| formula | symmetry | system | theory | result |
|---|---|---|---|---|
| Ag5Br2N | R-3m | on the lattice of Ag5NI2 | DFT-PBEsol | mean nearest-neighbor separation 2.553 Å; Br-site bond length averaged over the 7 nearest neighbours 3.043 Å |
| GePbSSe | Pmn2_1 | +1.5% shear strain between [001] and [100] | DFT-PBEsol | mean nearest-neighbor separation 2.680 Å; min. Pb–1NN distance 2.826 Å; d_max from Pb to its first coordination shell 3.150 Å |
| S3SeTaW | - | sheet | DFT-PBEsol | mean nearest-neighbor separation 2.433 Å; vertical height h between the lowest and highest atoms 3.266 Å; lattice parameter along the a axis 3.264 Å; lattice parameter b 5.659 Å; Ta-site bond length averaged over the 6 nearest neighbours 2.466 Å |
| Bi2Ge2Te5 | Cm | +2% biaxial strain in the (010) plane, other dimensions held | DFT-PBEsol | mean nearest-neighbor separation 2.872 Å; min. Te–1NN distance 2.738 Å; d_max from Te to its first coordination shell 3.370 Å |
| cubic K2O3Sn2 | - | +1.6% biaxial strain in the (111) plane, other dimensions held | DFT-PBEsol | mean nearest-neighbor separation 2.295 Å; min. K–1NN distance 2.852 Å; d_max from K to its first coordination shell 3.002 Å |
| SbFeO3 | R3m | +4.5% uniaxial strain along [1-100], other dimensions held | DFT (LDA) | mean nearest-neighbor separation 1.945 Å; min. O–1NN distance 1.902 Å; d_max from O to its first coordination shell 2.085 Å |
| hafnium titanium sulfide HfTiS6 | - | sheet, +1% biaxial strain in its plane | DFT-PBEsol | mean nearest-neighbor separation 2.297 Å; vertical height h between the lowest and highest atoms 5.705 Å; min. Ti–1NN distance 2.486 Å; d_max from Ti to its first coordination shell 2.647 Å |
| manganese selenide MnSe | R-3m | +1.5% biaxial strain in the (0001) plane, other dimensions held | DFT-PBEsol | mean nearest-neighbor separation 2.676 Å; min. Se–1NN distance 2.676 Å; d_max from Se to its first coordination shell 2.676 Å |
| tin silicide SnSi2 | P-3m1 | on the lattice of GeSi2 | DFT (r2SCAN) | mean nearest-neighbor separation 2.336 Å; Sn-site bond length averaged over the 4 nearest neighbours 2.572 Å |
| S2Te2VW | - | sheet, on the lattice of WMoS2Te2 | DFT-PBE | mean nearest-neighbor separation 2.482 Å; vertical height h between the lowest and highest atoms 3.316 Å; V-site bond length averaged over the 6 nearest neighbours 2.537 Å |
| SSe3SnV | - | sheet, -0.8% biaxial strain in its plane | DFT-PBEsol | mean nearest-neighbor separation 2.446 Å; vertical height h between the lowest and highest atoms 3.109 Å; min. S–1NN distance 2.282 Å; d_max from S to its first coordination shell 2.282 Å |
| half-Heusler BiPtY | - | -4.5% biaxial strain in the (111) plane, other dimensions held | DFT-PBEsol | mean nearest-neighbor separation 2.774 Å; min. Y–1NN distance 2.775 Å; d_max from Y to its first coordination shell 2.848 Å |